Calculated properties

Formula & Symmetry & System & Functional & Result \\
\hline
Ta3VO10 & Pm & at 2.5 GPa & revPBE+D3(BJ)-ATM & computed minimum direct band gap 1.657 eV \\
BaPbRu$_{2}$O$_{6}$ & Imm2, orthorhombic & - & PBE & density 8.235 g/cm3; average distance from each atom to its closest neighbor 2.135 Å; length of lattice vector a 5.678 Å; unit cell dimension b 7.992 Å; c-axis lattice parameter 5.712 Å; mean Ba-site bond distance (CN = 5) 2.718 Å \\